Simulation summary

According to HLE17, Al$_5$PAs$_4$ [I-4] has a direction-averaged hole mass m$_h$ (harmonic mean) of 0.314 mₑ. At the r2SCAN+D3(BJ) level, BiSb$_3$Se$_6$ [Cm] shows a direction-averaged hole mass m$_h$ (harmonic mean) of 0.456 mₑ, a Voigt–Reuss–Hill shear modulus of 15.40 GPa, an E$_{VRH}$ of 39.34 GPa and a Poisson's ratio ν$_H$ in the Hill approximation of 0.277. At the DFT-r2SCAN level, CaSrRbO$_6$I [R3] (remark: doubtful) shows a direction-averaged hole mass m$_h$ (harmonic mean) of 3.508 mₑ. According to TASK, Zn$_2$OCl$_2$ [P-3m1] (remark: doubtful) has a direction-averaged hole mass m$_h$ (harmonic mean) of 1.148 mₑ.